1. AlSc$_{2}$ (P6$_{3}$/mmc, #194): r²SCAN0 ΔE$_{f}$ -0.38 eV/atom
2. pyrite-type MnTe2 (Pa-3): DFT-PBEsol ΔE$_{f}$ -0.11 eV/atom [experiment: formation enthalpy = -125.6 kJ/mol, or -0.4339 eV/atom]
3. Ru$_{2}$USi$_{2}$ (I4/mmm, #139): r²SCAN+rVV10, corrected for spin-orbit coupling ΔE$_{f}$ -0.81 eV/atom
4. KBiSe2 (R-3m): r²SCAN, corrected for spin-orbit coupling ΔE$_{f}$ -0.84 eV/atom
5. Ir$_{2}$Ho (Fd-3m, #227): MACE-MPA-0 (a learned potential that was trained on PBE), at its own relaxed structure and not DFT's ΔE$_{f}$ -0.82 eV/atom
6. Co3O4 (Fd-3m): r²SCAN0 ΔE$_{f}$ -1.69 eV/atom [experiment: formation enthalpy = -910 kJ/mol (298 K)]
7. rock salt VN: rev-vdW-DF2 ΔE$_{f}$ -1.17 eV/atom [experiment: formation enthalpy = -52 kcal/mol (298 K)]
8. Cu$_{2}$CeSi$_{2}$ (I4/mmm, #139): rVV10 ΔE$_{f}$ -0.51 eV/atom